gas-phase dissociative ionization e⁻ + P(vinyl)2 → P(vinyl)⁺ (rearranged) + C2H3 + 2 e⁻ by PBE0-D3(BJ)//ωB97X-D3(BJ) (remark: not checked against measurements) => thermochemical threshold energy at 0 K 12.03 eV
WSi2(100) surface (space group I4/mmm), C11b structure, W atom 1.93 Å beneath the top atom of a 16.1 Å slab, relaxed with 1×1 periodicity, cut through a 1.61 Å interplanar gap, W and Si exposed on each face by r²SCAN => outward displacement from the bulk site 0.02 Å, lateral displacement from the bulk site 0.01 Å, Bader charge 0.20 e, shortest W-Si distance 2.575 Å
gas-phase reaction Ga(OH)2 → Ga(OH) + OH by a collision-limit estimate on PBE0-D3(BJ) (remark: not checked against measurements) => log10 of an upper bound on the high-pressure rate constant in s⁻¹ (200 °C) -6.2, log10 of an upper bound on the high-pressure rate constant in s⁻¹ (300 °C) -2.1, log10 of an upper bound on the high-pressure rate constant in s⁻¹ (400 °C) 0.7
a-TiO2 with a surface OH coverage of 4.1 per nm², reaction [C2H5O]* + MoCl5 → Cl* + [C2H5O]MoCl4 at a full inhibitor layer of ethanol (bound by EtOH + OH* → C2H5O* + H2O; 4.1 per nm²), less one molecule per cell,, in-plane cell area 1.46 nm², pressure of the gas 10 Pa by transition-state theory on optB88-vdW//r2SCAN+rVV10 (remark: not checked against measurements; from a constrained structure, not a true saddle; one patch of a glass that a learned potential made; the adsorbed product is only the whole precursor, with a bridging ligand; the products lie above the transition state; with estimated vibrations) => log10 of the net rate per site in s⁻¹, ignoring competing reactions (250 °C) 4.1, log10 of the net rate per site in s⁻¹, ignoring competing reactions (400 °C) 4.1, log10 of the net rate per site in s⁻¹, ignoring competing reactions (550 °C) 3.9